Simulation summary

crystal  case  theory  remark  result
amorphous In-Ga-Zn-O (In:Ga:Zn = 5:1:6)  In atom (neighbours O at 2.09, 2.19, 2.26 and 2.30 Å; nearest metal Zn at 2.90 Å; 1.79 Å from the defect) with the most spin in its sphere at an O vacancy holding one H (charge 0; as H on metal; the missing O was bonded to 2 In and 2 Zn; nearest metals In at 1.8 Å, In at 2.0 Å, In at 2.5 Å, Zn at 2.5 Å and Zn at 2.8 Å)  DFT (r2SCAN)  not checked against measurements; a learned potential made the glass; it may ionize in a larger cell; this method's Ga and In couplings were 30 to 70% too small in two measured radicals; the isotropic part lacks core polarization; this form is never the stable one in HSE06  isotropic ¹¹⁵In hyperfine coupling 2668 MHz; principal ¹¹⁵In hyperfine value (smallest in size) 2603 MHz; principal ¹¹⁵In hyperfine value (middle in size) 2610 MHz; principal ¹¹⁵In hyperfine value (largest in size) 2790 MHz
dimerized Si(100) (2×1) with a monolayer of H, one on each dimer atom  C atom (in C13H17HfO; bonded to 3 H and O) of the adsorbed product of the step Si-H* + Hf(MeCp)2Me(OMe) → Si-Hf(MeCp)2(OMe)* + CH4, coverage 0.85 per nm²  PBEsol ΔSCF on r²SCAN+rVV10 geometries  not checked against measurements; the product may have lower forms  core-level C 1s binding-energy shift (relative to C bonded to 3 H and O in gaseous Hf(MeCp)2Me(OMe)) -0.42 eV